vdW-DF-C09 predicts that the (110) surface plane of AlIrTaLi (F4̄3m) (slab thickness = 15.1 Å) (remark: doubtful: it includes the strain energy of another functional's geometry) has a surface energy of 2.75 J/m^2.
r2SCAN gives the (101̄1) surface plane of SnNi (P6/mmm) (slab thickness = 8.3 Å) a surface energy of 1.19 J/m^2.
r2SCAN predicts that the (001) surface of Ag2SO3 (P21/c) (14.1 Å film) has a surface energy of 0.38 J/m^2.
WC predicts that the (110) surface plane of RhZrAs (F4̄3m) (slab thickness = 6.4 Å) (remark: doubtful: it includes the strain energy of another functional's geometry) has a surface energy of 1.94 J/m^2.
HSE06 predicts that the (100) surface plane of Ga₂Zn₂Y (P4/nmm) (slab thickness = 4.1 Å) (remark: doubtful: it includes the strain energy of another functional's geometry) has a surface energy of 1.10 J/m^2.
HSE06 predicts that the (001) surface plane of Au₂Ho (I4/mmm) (slab thickness = 9.0 Å) (remark: doubtful: it includes the strain energy of another functional's geometry) has a surface energy of 1.32 J/m^2.
r2SCAN gives the (100) surface plane of In₂SrI₄ (C2/m) (slab thickness = 12.2 Å) a surface energy of 0.05 J/m^2.
r2SCAN gives the (111) surface of Co3Pd (Pm-3m) (4.1 Å film) a surface energy of 1.91 J/m^2.
r2SCAN+SOC gives the (112̄0) surface plane of ZnRh₂Ba (R3̄m) (slab thickness = 6.6 Å) a surface energy of 1.13 J/m^2.
HSE06 predicts that the (100) surface of Ta2NbW5 (I4/mmm) (4.5 Å film) (remark: doubtful: it includes the strain energy of another functional's geometry) has a surface energy of 3.34 J/m^2.
r2SCAN predicts that the (100) surface plane of IrCs₂Cl₄Br₂ (I4/mmm) (slab thickness = 11.1 Å) has a surface energy of 0.13 J/m^2.
HSE06 predicts that the (110) surface plane of Zn₄Pd₅Sc (P4/mmm) (slab thickness = 4.5 Å) (remark: doubtful: it includes the strain energy of another functional's geometry) has a surface energy of 1.14 J/m^2.
HSE06 predicts that the (110) surface plane of NiB (I4₁/amd) (slab thickness = 5.2 Å) (remark: doubtful: it includes the strain energy of another functional's geometry) has a surface energy of 1.81 J/m^2.
HSE06 gives the (101) surface plane of PbCa (P4/mmm) (slab thickness = 11.2 Å) (remark: doubtful: it includes the strain energy of another functional's geometry) a surface energy of 0.54 J/m^2.
PBEsol predicts that the (100) surface plane of CoIr₂Mo (I4/mmm) (slab thickness = 5.7 Å) has a surface energy of 3.53 J/m^2.
r2SCAN+D3(BJ) gives the (112̄0) surface plane of K₃Cl₂I (P3̄m1) (slab thickness = 4.6 Å) a surface energy of 0.28 J/m^2.
HSE06 predicts that the (112̄0) surface plane of Al₂CrV₃C₂ (P3m1) (slab thickness = 4.3 Å) (remark: doubtful: it includes the strain energy of another functional's geometry) has a surface energy of 2.76 J/m^2.
r2SCAN+SOC predicts that the (010) surface plane of SnY₄Te₄ (C2/m) (slab thickness = 6.4 Å) (remark: doubtful: it includes the strain energy of another functional's geometry) has a surface energy of 0.87 J/m^2.
HSE06 predicts that the (001) surface plane of Mo₁₁V (Immm) (slab thickness = 6.6 Å) (remark: doubtful: it includes the strain energy of another functional's geometry) has a surface energy of 3.34 J/m^2.
HSE06 predicts that the (100) surface plane of Bi₂Sc₂Sr₂S (I4/mmm) (slab thickness = 4.9 Å) (remark: doubtful: it includes the strain energy of another functional's geometry) has a surface energy of 0.57 J/m^2.
r2SCAN gives the (101̄0) surface plane of Ga₃RhY₃Si₂ (P6̄2m) (slab thickness = 5.9 Å) a surface energy of 1.29 J/m^2.
LDA predicts that the (0001) surface plane of RhIr₃ (P6₃/mmc) (slab thickness = 4.4 Å) (remark: doubtful: it includes the strain energy of another functional's geometry) has a surface energy of 3.16 J/m^2.
OFR2 gives the (110) surface plane of CuSc₃Mg₂ (P4/mmm) (slab thickness = 9.2 Å) (remark: doubtful: it includes the strain energy of another functional's geometry) a surface energy of 1.20 J/m^2.
HISS+SOC gives the (010) surface of BiAlTe3 (P21/m) (12.4 Å film) (remark: doubtful: it includes the strain energy of another functional's geometry) a surface energy of 0.11 J/m^2.